First-principles data

DFT (PBEsol) run on BaZnAgGe₂ (space group I4̄m2) finished: energy of formation = -0.41 eV per atom
RPA@r2SCAN run on YPt2Cu (space group I4/mmm) finished: energy of formation = -0.84 eV per atom
SevenNet-l3i5 (machine-learned potential) run on V3Nb (space group P4/mmm) finished: energy of formation = 0.05 eV per atom
DFT-LDA run on lead metaniobate (space group C2/m) (remark: doubtful: it includes the strain energy of another functional's geometry) finished: energy of formation = -2.72 eV per atom
DFT-LDA run on ScTaP₂ (space group R3̄m) finished: energy of formation = -1.14 eV per atom
DFT-LDA run on Co9NiIr2 (space group P-62m) (remark: doubtful: it includes the strain energy of another functional's geometry) finished: energy of formation = 0.05 eV per atom
HSE06 hybrid DFT run on InNbF₆ (space group Fm3̄m) finished: energy of formation = -2.95 eV per atom
r2SCAN meta-GGA run on ZnHfO₃ (space group Pnma) finished: energy of formation = -2.81 eV per atom
DFT (PBEsol) run on Ag4Zn2Si2Se5S3 (space group P1) finished: energy of formation = -0.42 eV per atom
MACE-MPA-0 (machine-learned potential) run on AgAlGeSe₃S (space group P1) finished: energy of formation = -0.50 eV per atom
DFT (PBEsol) run on In₂SSe₂ (space group Imm2) finished: energy of formation = -0.49 eV per atom
DFT (PBEsol) run on ordered ZrAgAl₀.₂₅Ga₀.₇₅ (space group Imm2) (remark: doubtful: it relaxed to a cell whose proportions differ from the given one's by over 8%) finished: energy of formation = -0.38 eV per atom
r2SCAN meta-GGA run on Al6Si5 (space group R-3c) finished: energy of formation = 0.14 eV per atom
DFT-LDA run on Sc2S3 (space group C2/m) finished: energy of formation = -2.02 eV per atom [observed: Sc2S3 (Fddd): formation enthalpy -1171.5 kJ/mol (298 K)]
OFR2 run on Nb₂Mn₃Si (space group R3̄m) finished: energy of formation = -0.41 eV per atom
r2SCAN+D4 run on AuAlS2 (space group P3m1) (remark: doubtful: it includes the strain energy of another functional's geometry) finished: energy of formation = -0.73 eV per atom
rVV10 run on Mo₂TiTe₆ (space group R3̄) finished: energy of formation = -0.22 eV per atom
HSE06 hybrid DFT run on ordered GaP₀.₅As₀.₃₇₅Sb₀.₁₂₅ (space group P3m1) finished: energy of formation = -0.42 eV per atom
HSE06 hybrid DFT run on ordered Mg₀.₂Zn₀.₈O (space group I4/m) finished: energy of formation = -1.69 eV per atom
r2SCAN+rVV10 run on Sc₆Co₄NiPd (space group I4/mmm) finished: energy of formation = -0.47 eV per atom
AM05 run on Mg₅NbO₆ (space group C2/m) finished: energy of formation = -2.31 eV per atom
PET-MAD-S 1.6 (machine-learned potential) run on MoNb₆Pd (space group I4/mmm) finished: energy of formation = -0.08 eV per atom
r2SCAN+rVV10 run on ordered Ga₀.₄Al₀.₆Sb (space group Imm2) (remark: doubtful: it includes the strain energy of another functional's geometry) finished: energy of formation = -0.21 eV per atom
AM05 run on chalcopyrite AgInSe2 (space group I-42d) finished: energy of formation = -0.39 eV per atom [observed: formation enthalpy -241.8 kJ/mol]
DFT (PBEsol) run on HfTiMoPt (space group I4/mmm) finished: energy of formation = -0.60 eV per atom
PBEsol+D3 run on ordered In₀.₂₅Al₀.₅Ga₀.₂₅Sb (space group I4̄) (remark: doubtful: it includes the strain energy of another functional's geometry) finished: energy of formation = -0.10 eV per atom
DFT-LDA run on Hf₂CS (space group R3m) finished: energy of formation = -1.52 eV per atom
DFT-LDA run on SnBrI₃ (space group P2₁) finished: energy of formation = -0.75 eV per atom
r2SCAN meta-GGA run on Sr₂Ir₃Rh (space group R3̄m) finished: energy of formation = -0.32 eV per atom
HSE06 hybrid DFT run on Sn₅HgSe₆ (space group C2/m) (remark: doubtful: it includes the strain energy of another functional's geometry) finished: energy of formation = -0.34 eV per atom
r2SCAN-L run on AuCu₆Ge (space group P6̄m2) (remark: doubtful: it includes the strain energy of another functional's geometry) finished: energy of formation = 0.02 eV per atom
r2SCAN meta-GGA run on Cu₂RuBr₆ (space group R3̄) (remark: doubtful: it includes the strain energy of another functional's geometry) finished: energy of formation = -0.53 eV per atom